First-principles data

SevenNet-0 (machine-learned potential) gives rhombohedral ZrSiC2 in R3m, #160 a ΔE_f of -0.11 eV/atom.

DFT (PBE) gives orthorhombic Cs2PbSnI5Cl in Pmmm, #47 a ΔE_f of -1.15 eV/atom.

DFT (PBE) gives monoclinic Sc2In3AlN6 in P2/m, #10 (remark: doubtful: it includes the strain energy of another functional's geometry) a ΔE_f of -0.54 eV/atom.

PBEsol+D3 predicts that CuPt-ordered In0.5Ga0.5As (remark: doubtful: it includes the strain energy of another functional's geometry) has a ΔE_f of -0.25 eV/atom.

PET-OMAD-S (machine-learned potential) predicts that an isolated sheet of 2H-TaS2 (1 layer) (remark: doubtful: it includes the strain energy of another functional's geometry) has a ΔE_f of -1.11 eV/atom.

DFT (PBEsol) gives Ta2WNb2MoC3N3 in Cm a ΔE_f of -0.76 eV/atom.

DFT (PBEsol) predicts that orthorhombic FeNi3B4 in Amm2, #38 has a ΔE_f of -0.35 eV/atom.

SevenNet-l3i5 (machine-learned potential) gives Au3MgZn2 in P-3m1 a ΔE_f of -0.36 eV/atom.

DFT (PBE) predicts that rhombohedral ordered Na0.5Li0.5Ta0.5Nb0.5S3 in R3, #146 has a ΔE_f of -0.92 eV/atom.

PBE+D3(BJ) predicts that an isolated sheet of monoclinic WSeS in C2/m, #12 (1 layer) has a ΔE_f of -0.66 eV/atom.

DFT (r2SCAN) predicts that cubic NbFeSb in F-43m, #216 has a ΔE_f of -0.26 eV/atom.

PET-MAD-S 1.6 (machine-learned potential) predicts that orthorhombic TiTaSi4 in F222, #22 has a ΔE_f of -0.51 eV/atom.

DFT (PBE) predicts that orthorhombic ordered In0.5Ga0.5Sb in Pmn2_1, #31 has a ΔE_f of -0.13 eV/atom.

DFT (PBEsol) gives TiMo5Co4Si6 in Amm2 (remark: doubtful: it includes the strain energy of another functional's geometry) a ΔE_f of -0.53 eV/atom.

DFT (PBE) gives orthorhombic LiP5 in Pna2_1, #33 a ΔE_f of -0.22 eV/atom.

DFT (PBE) predicts that L12 AgPt3 in Pm-3m, #221 has a ΔE_f of 0.03 eV/atom.

DFT (PBEsol) predicts that epsilon-Ag3Sn in Pmmn, #59 has a ΔE_f of -0.05 eV/atom. As measured, Ag3Sn (Pmmn) has a formation enthalpy of -16.7 kJ/mol (ε, 298 K, nominal composition Ag0.744Sn0.256, tin solution calorimetry).

MACE-MPA-0 (machine-learned potential) gives FeCoMn2 in F-43m a ΔE_f of 0.03 eV/atom.

DFT (LDA) predicts that an isolated sheet of monoclinic BiSb3Te6 in Cm, #8 (1 layer) (remark: doubtful: it includes the strain energy of another functional's geometry) has a ΔE_f of -0.08 eV/atom.

DFT (LDA) predicts that monoclinic GeSiN2O in P2_1, #4 (remark: doubtful: it includes the strain energy of another functional's geometry) has a ΔE_f of -1.41 eV/atom.

SevenNet-l3i5 (machine-learned potential) gives NdTaO4 in P2/c a ΔE_f of -3.22 eV/atom.

PET-OMat-S (machine-learned potential) predicts that trigonal In2NP in P3m1, #156 has a ΔE_f of 0.07 eV/atom.

DFT (r2SCAN) predicts that GaAl5As6 in C2/m (remark: doubtful: it includes the strain energy of another functional's geometry) has a ΔE_f of -0.25 eV/atom.

DFT (PBE) predicts that orthorhombic Ga2Al2BiAs3 in Fmm2, #42 (remark: doubtful: it includes the strain energy of another functional's geometry) has a ΔE_f of -0.26 eV/atom.

SevenNet-l3i5 (machine-learned potential) gives a sheet of NbTaO4 in Cm (1 layer) (remark: doubtful: it includes the strain energy of another functional's geometry) a ΔE_f of -2.26 eV/atom.

PET-MAD-S 1.6 (machine-learned potential) gives C16 Zr2Rh a ΔE_f of -0.60 eV/atom.

DFT (LDA) predicts that monoclinic ordered W0.25Mo0.75Se0.25S0.25Te1.5 in Pm, #6 (remark: doubtful: it includes the strain energy of another functional's geometry) has a ΔE_f of -0.34 eV/atom.

DFT (PBEsol) gives rhombohedral Ta3W3Al2 in R32, #155 a ΔE_f of -0.11 eV/atom.

PET-OMat-S (machine-learned potential) predicts that TiMo in Cmmm has a ΔE_f of -0.08 eV/atom.

PBE+D3(BJ) predicts that monoclinic SnMoSSe3 in Cm, #8 has a ΔE_f of -0.32 eV/atom.

r²SCAN+D3(BJ) gives monoclinic TeSe5 in C2, #5 (remark: doubtful: it includes the strain energy of another functional's geometry) a ΔE_f of 0.01 eV/atom.

vdW-DF-cx gives monoclinic CoNi3Si4 in P2_1/m, #11 (remark: doubtful: it includes the strain energy of another functional's geometry) a ΔE_f of -0.56 eV/atom.